First-principles data

crystal & space group & theory & result \\
\hline
V$_3$PdCu & I4mm, #107 & LDA (VWN) & density of states within about 0.4 eV of the Fermi level 0.937 states/eV per atom \\
BaAg$_2$VSe$_4$ & I222, #23 & PBEsol & calculated band gap 0.00 eV \\